First-principles data

| Formula | System | Theory | Remark | Co-Cl distance in the transition state (breaking bond) [Å] | Net Bader charge on the adsorbate in the transition state [e] | Zero-point correction to the forward barrier [eV] |
|---|---|---|---|---|---|---|
| the reaction CoCl2* → CoCl* + Cl* on Al/Co-terminated CoAl(110) precovered with 3.3 CH3CH(CH2)CH3 per nm² | 0.91 nm² cell | rev-vdW-DF2 | the saddle has no imaginary mode on a rigid slab; the barrier may be too low, as DFT didn't follow the whole path | 2.58 | -1.04 | 0.00 |